DFT results

BiF₅ in I4/m by r²SCAN+rVV10 -> bulk modulus 31 GPa